## hydroxylated monoclinic HfO2(-111) surface (2.3 terminal OH/nm², 2.3 bridging OH/nm²), surface Hf atom (bonded to 6 O, and to O of the adsorbate; 1.6 Å below the adsorbate-free surface's top heavy atom) beside the adsorbed product of the step O-H* + Hf(MeCp)2Me(OMe) → O-Hf(MeCp)Me(OMe)* + MeCpH, at a coverage of 0.76/nm²
r2SCAN+rVV10 results
remark: the product may have lower forms
distance from Hf to its nearest bonded O neighbour: 2.03 Å
longest Hf–O bond length: 2.23 Å
surface–adsorbate Hf–O bond length: 2.17 Å